{"formula": "VS₂ (vanadium(IV) sulfide)", "sg": "C2/m", "xc": "r2SCAN+rVV10", "nearest neighbours (V–S) [Å]": 2.34}
{"formula": "Sc₈FeGa₂", "sg": "C2/m", "xc": "r2SCAN meta-GGA", "field gradient Vzz (Fe) [×10²¹ V/m²]": -4.71, "field gradient's asymmetry (Fe)": 0.50, "field gradient Vzz (Ga) [×10²¹ V/m²]": -2.65, "field gradient's asymmetry (Ga)": 0.72, "quadrupole coupling size (Ga) [MHz]": 11.0, "highest NQR line (Ga) [MHz]": 5.93}
{"formula": "UFe₂Si₂", "sg": "I4/mmm", "xc": "r2SCAN meta-GGA", "unscreened plasma energy of free electrons [eV]": 3.63, "least unscreened plasma energy over polarisations [eV]": 3.31, "lowest plasmon [eV]": 17.11, "sunlight absorbed by an opaque piece [%]": 46, "daylight through a 10 nm film [%]": 26, "width of hyperbolic range [eV]": 0.00}
{"formula": "Ti₃Cu₂Ga₄", "sg": "C2/m", "xc": "r2SCAN meta-GGA", "states at the Fermi level [per eV per atom]": 0.46}
{"formula": "C₁₄H₁₄B₂N₂NiO₈S₄", "sg": "P1̄", "xc": "r2SCAN+rVV10", "calculated least direct gap [eV]": 1.16}
{"formula": "BaAg₂TiF₈", "sg": "P2/m", "xc": "r2SCAN meta-GGA", "electron mass (at 22° from [10−1]) [m_e]": 7.7, "electron mass (at 11° from [101]) [m_e]": 9.1, "electron mass (along b) [m_e]": 13}
{"formula": "Ca₂RhAl", "sg": "R3m", "xc": "r2SCAN+rVV10", "calculated band gap [eV]": 0.00}
{"formula": "Yb₂Cu(BO₃)₂", "sg": "C2/m", "xc": "r2SCAN meta-GGA", "electrons per atom (filled shells, B 2p)": 1.1, "band centre from the Fermi level (filled shells, B 2p) [eV]": -7.65, "electrons per atom (filled shells, O 2p)": 4.9, "band centre from the Fermi level (filled shells, O 2p) [eV]": -5.93}
{"formula": "Co(H₂SeO₃)₂Cl₂·2H₂O", "sg": "P2₁/c", "xc": "r2SCAN+U+rVV10", "calculated band gap [eV]": 3.67}
{"formula": "TaRh₂", "sg": "C2/m", "xc": "r2SCAN meta-GGA", "energy of formation [eV/atom]": -0.60}
{"formula": "B19 VPt", "sg": "Pmma", "xc": "r2SCAN meta-GGA", "mean Bader basin volume (V) [Å³]": 9.7, "mean Bader basin volume (Pt) [Å³]": 19.0}
{"formula": "NbCr₂Ni₉", "sg": "P4/mmm", "xc": "r2SCAN meta-GGA", "plasma frequency [eV]": 3.02, "rms Fermi velocity [×10⁵ m/s]": 2.77, "resistivity times mean free path [×10⁻¹⁶ Ω m²]": 18.5, "lowest plasma frequency [eV]": 1.97, "highest plasma frequency [eV]": 3.42, "resistivity times mean free path along best axis [×10⁻¹⁶ Ω m²]": 14.3}
{"formula": "La2ScAu2", "sg": "P4/mbm", "xc": "r2SCAN meta-GGA", "resistivity times mean free path along worst axis [×10⁻¹⁶ Ω m²]": 20.4, "spin polarisation of current [%]": 2}
{"formula": "Rb₂ThSnTe₄", "sg": "P2/m", "xc": "r2SCAN+rVV10 shifted to the HSE06 gap", "refractive index at 589 nm (nearly perpendicular to the ab plane)": 2.80, "refractive index at 589 nm (along b)": 3.64, "refractive index at 589 nm (at 3° from a)": 3.90}
{"formula": "KY(BH4)4", "sg": "Cmcm", "xc": "r2SCAN meta-GGA", "electron density of states mass [m_e]": 2.7, "effective density of conduction states at 300 K [per cm³]": 1.1e+20, "distance to the next conduction band [eV]": 0.00, "hole mass [m_e]": 5.0, "hole density of states mass [m_e]": 4.4, "effective density of valence states at 300 K [per cm³]": 2.3e+20}
{"formula": "CeOsP2", "sg": "R-3m", "xc": "r2SCAN meta-GGA", "band centre from the valence band top (filled shells, P 3p) [eV]": -3.99}